r²SCAN+rVV10 shifted to the HSE06 gap gives C$_{18}$H$_6$Ca$_3$O$_{12}$ (space group No. 148) a photon energy hν at the 1 per micron onset of direct absorption of 4.55 eV, a calculated onset–gap separation (E$_{onset}$ − E$_{gap}$) of 0.04 eV, a photon energy hν at the 10 per micron onset of direct absorption of 4.99 eV, a direct contribution to the absorption coefficient at 589 nm of 0.00 per μm and an ideal solar cell efficiency η (thickness L = 0.5 μm, direct absorption) of 0.0 %.

r²SCAN+rVV10 shifted to the HSE06 gap gives Mg$_2$CdTeSe$_2$ (space group No. 36) a photon energy hν at the 1 per micron onset of direct absorption of 2.89 eV, a calculated onset–gap separation (E$_{onset}$ − E$_{gap}$) of 0.07 eV, a photon energy hν at the 10 per micron onset of direct absorption of 3.85 eV, a direct contribution to the absorption coefficient at 589 nm of 0.00 per μm and an ideal solar cell efficiency η (thickness L = 0.5 μm, direct absorption) of 5.9 %.

r²SCAN+rVV10 shifted to the HSE06 gap gives DyCl3 (space group Cmcm) (remark: 4f levels left out) a photon energy hν at the 1 per micron onset of direct absorption of 5.52 eV, a calculated onset–gap separation (E$_{onset}$ − E$_{gap}$) of 0.72 eV, a photon energy hν at the 10 per micron onset of direct absorption of 6.06 eV, a direct contribution to the absorption coefficient at 589 nm of 0.00 per μm and an ideal solar cell efficiency η (thickness L = 0.5 μm, direct absorption) of 0.0 %.

r²SCAN+rVV10 shifted to the HSE06 gap predicts that C12H10Br2CdN4S4 (space group P21212) has a photon energy hν at the 1 per micron onset of direct absorption of 3.59 eV, a calculated onset–gap separation (E$_{onset}$ − E$_{gap}$) of 0.23 eV, a photon energy hν at the 10 per micron onset of direct absorption of 4.18 eV, a direct contribution to the absorption coefficient at 589 nm of 0.00 per μm and an ideal solar cell efficiency η (thickness L = 0.5 μm, direct absorption) of 0.9 %.

r²SCAN shifted to the HSE06 gap gives BaSiN$_2$ (space group No. 64) a photon energy hν at the 1 per micron onset of direct absorption of 4.44 eV, a calculated onset–gap separation (E$_{onset}$ − E$_{gap}$) of 0.32 eV, a photon energy hν at the 10 per micron onset of direct absorption of 4.60 eV, a direct contribution to the absorption coefficient at 589 nm of 0.00 per μm and an ideal solar cell efficiency η (thickness L = 0.5 μm, direct absorption) of 0.0 %.

r²SCAN+rVV10 shifted to the HSE06 gap gives KLuGeS$_4$ (space group No. 4) a photon energy hν at the 1 per micron onset of direct absorption of 3.68 eV, a calculated onset–gap separation (E$_{onset}$ − E$_{gap}$) of 0.16 eV, a photon energy hν at the 10 per micron onset of direct absorption of 4.23 eV, a direct contribution to the absorption coefficient at 589 nm of 0.00 per μm and an ideal solar cell efficiency η (thickness L = 0.5 μm, direct absorption) of 0.6 %.

r²SCAN+rVV10 shifted to the HSE06 gap gives C$_7$H$_7$BrSe (space group No. 33) a photon energy hν at the 1 per micron onset of direct absorption of 4.13 eV, a calculated onset–gap separation (E$_{onset}$ − E$_{gap}$) of 0.18 eV, a photon energy hν at the 10 per micron onset of direct absorption of 4.23 eV, a direct contribution to the absorption coefficient at 589 nm of 0.00 per μm and an ideal solar cell efficiency η (thickness L = 0.5 μm, direct absorption) of 0.0 %.

r²SCAN shifted to the HSE06 gap predicts that strontium hexagallate (space group No. 194) has a photon energy hν at the 1 per micron onset of direct absorption of 4.52 eV, a calculated onset–gap separation (E$_{onset}$ − E$_{gap}$) of 0.53 eV, a photon energy hν at the 10 per micron onset of direct absorption of 5.55 eV, a direct contribution to the absorption coefficient at 589 nm of 0.00 per μm and an ideal solar cell efficiency η (thickness L = 0.5 μm, direct absorption) of 0.0 %.

r²SCAN+rVV10 shifted to the HSE06 gap predicts that Np$_2$OF$_8$ (space group No. 71) has a photon energy hν at the 1 per micron onset of direct absorption of 3.83 eV, a calculated onset–gap separation (E$_{onset}$ − E$_{gap}$) of 0.26 eV, a photon energy hν at the 10 per micron onset of direct absorption of 4.25 eV, a direct contribution to the absorption coefficient at 589 nm of 0.00 per μm and an ideal solar cell efficiency η (thickness L = 0.5 μm, direct absorption) of 0.3 %.

r²SCAN shifted to the HSE06 gap gives Cs$_3$CaHg$_2$F$_9$ (space group No. 164) a photon energy hν at the 1 per micron onset of direct absorption of 4.23 eV, a calculated onset–gap separation (E$_{onset}$ − E$_{gap}$) of 0.19 eV, a photon energy hν at the 10 per micron onset of direct absorption of 5.90 eV, a direct contribution to the absorption coefficient at 589 nm of 0.00 per μm and an ideal solar cell efficiency η (thickness L = 0.5 μm, direct absorption) of 0.0 %.

r²SCAN shifted to the HSE06 gap gives Rb$_2$MgZnF$_6$ (space group No. 123) a photon energy hν at the 1 per micron onset of direct absorption of 8.78 eV, a calculated onset–gap separation (E$_{onset}$ − E$_{gap}$) of 1.11 eV, a photon energy hν at the 10 per micron onset of direct absorption of 9.17 eV, a direct contribution to the absorption coefficient at 589 nm of 0.00 per μm and an ideal solar cell efficiency η (thickness L = 0.5 μm, direct absorption) of 0.0 %.

r²SCAN shifted to the HSE06 gap + spin-orbit coupling predicts that Pb2YSbO6 (space group C2/m) has a photon energy hν at the 1 per micron onset of direct absorption of 3.24 eV, a calculated onset–gap separation (E$_{onset}$ − E$_{gap}$) of 0.19 eV, a photon energy hν at the 10 per micron onset of direct absorption of 4.02 eV, a direct contribution to the absorption coefficient at 589 nm of 0.00 per μm and an ideal solar cell efficiency η (thickness L = 0.5 μm, direct absorption) of 2.3 %.